r2SCAN+rVV10//rev-vdW-DF2 run on Al(C2H5)3 adsorbed on Al-terminated γ-TiAl(110) precovered with 6.6 C2H5 per nm², 1.37 nm² surface supercell (remark: the same calculation in rev-vdW-DF2 missed its lab check on clean surfaces; the surface itself rearranges; an adsorbed state may be short-lived; it may split as it lands; may include a further rebuilding of the surface; the slab's lower magnetic state isn't used; it binds differently on the clean surface) finished: change in adsorption energy relative to the clean surface (positive = weaker binding) = 0.65 eV
r2SCAN+rVV10//rev-vdW-DF2 run on SiH3N(CH3)2 on the Co/Si-terminated (100) surface of CoSi at an initial PF3 coverage of 4.3 nm⁻², 1.17 nm² surface supercell (remark: the same calculation in rev-vdW-DF2 missed its lab check on clean surfaces; an adsorbed state may be short-lived; it may split as it lands; the slab's lower magnetic state isn't used) finished: change in adsorption energy relative to the clean surface (positive = weaker binding) = 0.94 eV
optB88-vdW//rev-vdW-DF2 run on PF3 on Si-precovered (14.4 Si/nm²) Ru/Si-terminated CsCl-type RuSi(110), 0.97 nm² surface supercell (remark: the same calculation in rev-vdW-DF2 missed its lab check on clean surfaces; an adsorbed state may be short-lived; it binds differently on the clean surface) finished: change in adsorption energy relative to the clean surface (positive = weaker binding) = 1.23 eV
r2SCAN+rVV10//rev-vdW-DF2 run on Ru(acac)2(CO)2 adsorbed on Ru(0001) precovered with 5.7 NH per nm², 1.59 nm² cell, acac: acetylacetonate (remark: the same calculation in rev-vdW-DF2 missed its lab check on clean surfaces) finished: change in adsorption energy relative to the clean surface (positive = weaker binding) = 0.75 eV